Simulation summary

We ran r2SCAN on NbMoAl in Imma, No. 74 and found that its density ρ is 7.283 g/cm^3, its average distance from each atom to its closest neighbor is 2.714 Å, its lattice parameter a is 5.070 Å, its b-axis lattice constant is 5.241 Å, its cell length c is 7.409 Å and its ⟨d_NN⟩ (Mo site, 6-fold coordination) is 2.577 Å.

We ran r2SCAN on NbTaB2 in Pmc21, No. 26 and found that its density ρ is 10.82 g/cm^3, its average distance from each atom to its closest neighbor is 2.144 Å, its lattice parameter a is 3.168 Å, its b-axis lattice constant is 4.672 Å, its cell length c is 6.129 Å and its ⟨d_NN⟩ (Ta site, 7-fold coordination) is 2.429 Å.

When YIn2ScN4 in Pm, No. 6 is calculated with HSE06, the density ρ is 5.548 g/cm^3, the average distance from each atom to its closest neighbor is 2.136 Å, the lattice parameter a is 5.519 Å, the b-axis lattice constant is 3.622 Å, the cell length c is 6.282 Å and the interaxial angle β in the conventional cell is 90.09 deg.

We ran rVV10 on Mg2AsPS6 in R3, No. 146 and found that its density ρ is 2.666 g/cm^3, its average distance from each atom to its closest neighbor is 2.229 Å, its lattice parameter a is 6.194 Å, its cell length c is 19.51 Å and its ⟨d_NN⟩ (Mg site, 6-fold coordination) is 2.652 Å.

When Ti3TeSe in Cmcm is calculated with r²SCAN+D3(BJ), the density ρ is 5.718 g/cm^3, the average distance from each atom to its closest neighbor is 2.631 Å, the lattice parameter a is 4.817 Å, the b-axis lattice constant is 17.48 Å, the cell length c is 4.831 Å and the average distance between Te and its 5 nearest neighbours is 2.788 Å.

We ran r2SCAN on CdZn4S4Te in R3m and found that its density ρ is 4.664 g/cm^3, its average distance from each atom to its closest neighbor is 2.382 Å, its lattice parameter a is 3.979 Å, its cell length c is 49.07 Å and its ⟨d_NN⟩ (Cd site, 4-fold coordination) is 2.511 Å.

We ran r2SCAN on In3Ga2AlN6 in Pmm2, No. 25 and found that its density ρ is 6.253 g/cm^3, its average distance from each atom to its closest neighbor is 2.015 Å, its lattice parameter a is 3.326 Å, its b-axis lattice constant is 3.326 Å, its cell length c is 14.28 Å and its ⟨d_NN⟩ (N site, 4-fold coordination) is 2.049 Å.

When Cd2C3 in C2/m, No. 12 is calculated with r2SCAN, the density ρ is 5.772 g/cm^3, the average distance from each atom to its closest neighbor is 1.705 Å, the lattice parameter a is 6.781 Å, the b-axis lattice constant is 3.960 Å, the cell length c is 6.129 Å and the interaxial angle β in the conventional cell is 114.2 deg.

When MgAgCu2 in P4/mmm, No. 123 is calculated with r2SCAN, the density ρ is 7.440 g/cm^3, the average distance from each atom to its closest neighbor is 2.729 Å, the lattice parameter a is 3.885 Å, the cell length c is 3.833 Å and the ⟨d_NN⟩ (Ag site, 12-fold coordination) is 2.735 Å.

When potassium hexafluorotantalate in R-3, No. 148 is calculated with PBEsol, the density ρ is 2.936 g/cm^3, the average distance from each atom to its closest neighbor is 2.000 Å, the lattice parameter a is 6.439 Å, the cell length c is 15.78 Å and the ⟨d_NN⟩ (K site, 6-fold coordination) is 2.646 Å.

When Cd3Mg2S3Se2 in R3m, No. 160 is calculated with r2SCAN, the density ρ is 4.140 g/cm^3, the average distance from each atom to its closest neighbor is 2.509 Å, the lattice parameter a is 4.178 Å, the cell length c is 50.94 Å and the ⟨d_NN⟩ (Mg site, 4-fold coordination) is 2.531 Å.

We ran r2SCAN on NbRu3Si4 in R3, No. 146 and found that its density ρ is 7.727 g/cm^3, its average distance from each atom to its closest neighbor is 2.400 Å, its lattice parameter a is 6.728 Å, its cell length c is 8.363 Å and its ⟨d_NN⟩ (Nb site, 13-fold coordination) is 2.748 Å.